AlKO$_4$Si (I$\bar{4}$), +2.4% biaxial strain in the (110) plane by DFT (PBEsol) (remark: without LO-TO splitting) -> highest phonon wavenumber at q = 0 (without LO–TO splitting) 994 1/cm
B2 MnNi (Pm$\bar{3}$m) by PET-OMat-S (machine-learned potential) (remark: without LO-TO splitting) -> highest phonon wavenumber at q = 0 (without LO–TO splitting) 243 1/cm
GaN$_4$PZn$_2$ (I$\bar{4}$), +3% biaxial strain in the (001) plane, other dimensions held by PET-MAD-S 1.6 (machine-learned potential) (remark: without LO-TO splitting) -> highest phonon wavenumber at q = 0 (without LO–TO splitting) 814 1/cm
ScAsSe3 (P21/m) by PET-OMAD-S (machine-learned potential) (remark: without LO-TO splitting) -> highest phonon wavenumber at q = 0 (without LO–TO splitting) 273 1/cm